First-principles data

La8Ge5Te (#82)
functional: r²SCAN
bulk modulus (K): 49.8 GPa

BaIr2Sn2 (#139)
functional: r²SCAN
average Bader volume of Ba: 26.0 Å3
average Bader volume of Ir: 24.5 Å3
average Bader volume of Sn: 22.7 Å3